compound & symmetry & system & theory & remark & result \\
\hline
TlDySe2 & R-3m & interstitial H & DD-RSH-CAM & 4f levels left out & ε(1+/1-) − E_v 0.47 eV; E_c − ε(1+/1-) 1.36 eV \\
Fe-Co compound FeCo4 & I4/mmm, #139 & - & r2SCAN with spin–orbit coupling & - & orbital moment μ_L of Fe for spins parallel to the c axis 0.050 μB; Fe orbital magnetic moment (spin quantization axis along a) 0.051 μB \\
LaAgO2 & P63/mmc & holes & r2SCAN with spin–orbit coupling & - & maximum PF/τ at 900 K 65 ×10¹⁰ W/(m K² s) \\
Ba2SrWO6 (barium strontium tungsten oxide) & C2/m, #12 & La replacing Ba (La_Ba), under the most favorable growth conditions for the defect & r2SCAN with HSE06 band edges & further charges may be stable & charge-state +1 formation energy (E_F at the VB maximum) -2.81 eV; charge-state 0 formation energy (E_F at the VB maximum) 0.89 eV \\
MnAl2Te4 (manganese aluminum telluride) & Fd-3m, #227 & - & r2SCAN with spin–orbit coupling & - & Mn orbital magnetic moment (spin quantization axis along a) 0.025 μB; Mn orbital moment for magnetization along [0 1 −1] 0.024 μB \\
melt-quenched amorphous As–Te–Se (10 at.% As, 78 at.% Te and 12 at.% Se) & - & - & r2SCAN & - & static dielectric constant ε_0 29.674 \\
yttrium oxycyanamide & P6_3/mmc, #194 & n-type carriers & HSE06 with spin–orbit coupling & - & maximum PF/τ at 300 K 4.0 ×10¹⁰ W/(m K² s); maximum PF/τ at 600 K 12 ×10¹⁰ W/(m K² s); maximum PF/τ at 900 K 25 ×10¹⁰ W/(m K² s) \\
AgPdF6 (silver palladium fluoride) & P-1, #2 & - & r2SCAN & - & effective mass of electrons (28° from the normal to the a–c plane) 8.3 m₀; electron effective mass at 11° from [111] 12 m₀; electron effective mass at 28° from [11−1] 18 m₀ \\
CaPt3AuB & P6/mmm & - & r2SCAN & - & principal EFG component V_zz at the B site -0.35 ×10²¹ V/m²; size of the B NMR quadrupolar coupling C_Q 0.342 MHz; max. NQR freq. (B) 0.171 MHz \\
Ba6IrGa & Pm & 193Ir Mössbauer spectrum & r2SCAN & - & QS(Ir) 4.97 mm/s; principal EFG component V_zz at the Ir site 31.7 ×10²¹ V/m²; η_Q(Ir) 0.34 \\
Ni-Ir compound Ni3Ir & Cmmm, #65 & Mössbauer hyperfine parameters of 193Ir & r2SCAN & - & QS(Ir) -0.17 mm/s \\
YSc3S6 (yttrium scandium sulfide) & P2_1/m, #11 & - & HSE06 with spin–orbit coupling & - & thermoelectric power of the undoped crystal along its least conducting principal axis at 900 K -7 μV/K \\
V2Te2O9 & P2_1/c, #14 & Si replacing vanadium (Si_V), Wyckoff position 4e (0.29, 0.54, 0.26), at the chemical potential limit most favorable to the defect & r2SCAN with HSE06 band edges & - & charge-state +2 formation energy (E_F at the VB maximum) 1.88 eV; charge-state 0 formation energy (E_F at the VB maximum) 2.54 eV; charge-state -1 formation energy (E_F at the VB maximum) 3.81 eV \\
Ru4Al3B2 (ruthenium aluminum boride) & P4/mmm, #123 & n-type carriers & HSE06 with spin–orbit coupling & - & thermoelectric power at 300 K and a carrier density of 1e+21 cm⁻³ -1 μV/K \\
Cs8I3Br4 & C2/m, #12 & - & r2SCAN+rVV10 & - & formation energy -1.76 eV/atom \\
SrHg4F10 (strontium mercury fluoride) & I4/m, #87 & - & r2SCAN & - & principal EFG component V_zz at the Hg site 1.09 ×10²¹ V/m²; η_Q(Hg) 0.78 \\